First-principles data

Formula; Space group; Theory; Average Bader charge of Ag [e]; Average Bader charge of In [e]; Average Bader charge of Ga [e]
Ag10In6Ga; P-31m; r2SCAN; -0.19; 0.34; -0.12